Calculated properties

Task: estimate the r2SCAN+U result for the (110) facet of manganese chromate (MnCrO4) [Cmcm] (O-terminated, with Cr and 2 O beneath, from the bulk band edges).
Answer: electron affinity 7.12 eV